First-principles data

Ca4PdAg3 (P4/mmm)
functional: r2SCAN
remark: metallic, and in good metals electrons carry most of the heat
bulk over shear modulus: 2.30
longitudinal sound speed: 3.71 km/s
transverse sound speed: 1.95 km/s
mean sound speed: 2.18 km/s
Debye temperature: 224 K
minimum lattice thermal conductivity: 0.51 W/(m K)

Mg3 Y2 (P4/mmm, no. 123)
functional: r2SCAN
remark: metallic, and in good metals electrons carry most of the heat
bulk over shear modulus: 1.65
longitudinal sound speed: 4.96 km/s
transverse sound speed: 2.87 km/s
mean sound speed: 3.19 km/s
Debye temperature: 318 K
minimum lattice thermal conductivity: 0.67 W/(m K)

Bi1 Ga2 S4 (P4/nnc, no. 126)
functional: r2SCAN
bulk over shear modulus: 1.24
longitudinal sound speed: 3.36 km/s
transverse sound speed: 2.10 km/s
mean sound speed: 2.31 km/s
Debye temperature: 235 K
minimum lattice thermal conductivity: 0.49 W/(m K)

Au1 Ni1 Zn6 (P4/mmm, no. 123)
functional: r2SCAN
remark: metallic, and in good metals electrons carry most of the heat
bulk over shear modulus: 3.25
longitudinal sound speed: 4.24 km/s
transverse sound speed: 1.98 km/s
mean sound speed: 2.23 km/s
Debye temperature: 277 K
minimum lattice thermal conductivity: 0.80 W/(m K)

perovskite EuRhO3
functional: r2SCAN
bulk over shear modulus: 2.78
longitudinal sound speed: 5.84 km/s
transverse sound speed: 2.88 km/s
mean sound speed: 3.23 km/s
Debye temperature: 422 K
minimum lattice thermal conductivity: 1.2 W/(m K)

MgPd4Ag3 (I4/mmm)
functional: r2SCAN
remark: metallic, and in good metals electrons carry most of the heat
bulk over shear modulus: 3.39
longitudinal sound speed: 4.25 km/s
transverse sound speed: 1.95 km/s
mean sound speed: 2.20 km/s
Debye temperature: 261 K
minimum lattice thermal conductivity: 0.72 W/(m K)

La2WMoC3 (Cm)
functional: r2SCAN
remark: metallic, and in good metals electrons carry most of the heat
bulk over shear modulus: 1.79
longitudinal sound speed: 5.31 km/s
transverse sound speed: 3.01 km/s
mean sound speed: 3.34 km/s
Debye temperature: 391 K
minimum lattice thermal conductivity: 0.97 W/(m K)

S1 Sc6 Se3 Si2 (C2/m, no. 12)
functional: r2SCAN
remark: metallic, and in good metals electrons carry most of the heat
bulk over shear modulus: 1.50
longitudinal sound speed: 6.28 km/s
transverse sound speed: 3.73 km/s
mean sound speed: 4.13 km/s
Debye temperature: 452 K
minimum lattice thermal conductivity: 1.0 W/(m K)

La12Co7Al (R-3)
functional: r2SCAN
remark: metallic, and in good metals electrons carry most of the heat
bulk over shear modulus: 2.51
longitudinal sound speed: 2.59 km/s
transverse sound speed: 1.32 km/s
mean sound speed: 1.48 km/s
Debye temperature: 146 K
minimum lattice thermal conductivity: 0.32 W/(m K)

Zr4SnC2Bi (P-6m2)
functional: r2SCAN
remark: metallic, and in good metals electrons carry most of the heat
bulk over shear modulus: 1.78
longitudinal sound speed: 5.30 km/s
transverse sound speed: 3.00 km/s
mean sound speed: 3.34 km/s
Debye temperature: 376 K
minimum lattice thermal conductivity: 0.90 W/(m K)

Au1 Ge2 La2 Zn1 (Pmm2, no. 25)
functional: r2SCAN
remark: metallic, and in good metals electrons carry most of the heat
bulk over shear modulus: 1.65
longitudinal sound speed: 4.30 km/s
transverse sound speed: 2.49 km/s
mean sound speed: 2.76 km/s
Debye temperature: 286 K
minimum lattice thermal conductivity: 0.63 W/(m K)

Al2 Au1 Hf2 Ni3 (P3m1, no. 156)
functional: r2SCAN
remark: metallic, and in good metals electrons carry most of the heat
bulk over shear modulus: 1.95
longitudinal sound speed: 5.12 km/s
transverse sound speed: 2.82 km/s
mean sound speed: 3.15 km/s
Debye temperature: 378 K
minimum lattice thermal conductivity: 0.98 W/(m K)

Pt5Zn6 (Immm)
functional: r2SCAN
remark: metallic, and in good metals electrons carry most of the heat
bulk over shear modulus: 3.86
longitudinal sound speed: 3.97 km/s
transverse sound speed: 1.74 km/s
mean sound speed: 1.97 km/s
Debye temperature: 238 K
minimum lattice thermal conductivity: 0.69 W/(m K)

Pd5 V1 (Cmmm, no. 65)
functional: r2SCAN
remark: metallic, and in good metals electrons carry most of the heat
bulk over shear modulus: 2.80
longitudinal sound speed: 4.96 km/s
transverse sound speed: 2.44 km/s
mean sound speed: 2.74 km/s
Debye temperature: 333 K
minimum lattice thermal conductivity: 0.91 W/(m K)

Dy3CuSnSe7 (P63)
functional: r2SCAN
bulk over shear modulus: 2.21
longitudinal sound speed: 3.58 km/s
transverse sound speed: 1.90 km/s
mean sound speed: 2.12 km/s
Debye temperature: 218 K
minimum lattice thermal conductivity: 0.49 W/(m K)

C5H6N4 (P-1, no. 2)
functional: r2SCAN+rVV10
bulk over shear modulus: 1.94
longitudinal sound speed: 4.16 km/s
transverse sound speed: 2.30 km/s
mean sound speed: 2.56 km/s
Debye temperature: 368 K
minimum lattice thermal conductivity: 1.1 W/(m K)